DFT results

compound  symmetry  case  method  remark  result
TiW3CN3  #25  -  PET-OMat-S (machine-learned potential)  -  lowest zone-center optical phonon frequency (negative if imaginary) 106.1 cm⁻¹
TlPN2  #227  on the lattice of CsPN2  PET-MAD-S 1.6 (machine-learned potential)  -  lowest zone-center optical phonon frequency (negative if imaginary) -158.9 cm⁻¹
Ge5C  #4  +1.5% uniaxial strain along [010]  PET-MAD-S 1.6 (machine-learned potential)  -  lowest zone-center optical phonon frequency (negative if imaginary) 55.49 cm⁻¹
Mg3HgS4  #215  at 3 GPa  r²SCAN+D4  -  calculated bandgap 2.57 eV
AgBrCl  P21/m  -1% uniaxial strain along [010]  r²SCAN+D4  -  density of electronic states g(E) within roughly 0.2 eV on either side of the Fermi level 0.723 states/eV per atom
Ga4N3As  P3m1  -  r2SCAN meta-GGA  -  lowest zone-center optical phonon frequency (negative if imaginary) 58.33 cm⁻¹
ZnSn2  C2/m  -  DFT-LDA  -  atomic volume 22.4 Å³ per atom
NaCd2GaO4  #121  -  r²SCAN+rVV10  doubtful: it relaxed to a cell whose proportions differ from the given one's by over 8%  calculated min. direct gap 1.381 eV
TiAu4  #87  +0.8% biaxial strain in the (110) plane  PET-OMAD-S (machine-learned potential)  -  atomic volume 16.6 Å³ per atom
Pt3Au2  P-3m1  -  mBEEF  -  density of electronic states g(E) within roughly 0.2 eV on either side of the Fermi level 0.861 states/eV per atom
SnGeSi4  #156  +1.6% uniaxial strain along [0001]  r2SCAN meta-GGA  -  average Poisson strain -0.268 %
Si3GeSn2  #119  +2% biaxial strain in the (001) plane  GFN1-xTB (tight binding)  -  atomic volume 26.1 Å³ per atom
Y3FeNi2  #123  -  HSE06 hybrid DFT  -  lowest zone-center optical phonon frequency (negative if imaginary) 61.43 cm⁻¹
yavapaiite-type BaGeP2O8  #12  -  HISS+SOC  -  calculated bandgap 7.92 eV
HgZn2SSe2  Imm2  -  DFT (PBEsol)  -  atomic volume 23.3 Å³ per atom
In4AsP3  #221  -  DFT (PBEsol)  -  heat of formation -0.03 eV/atom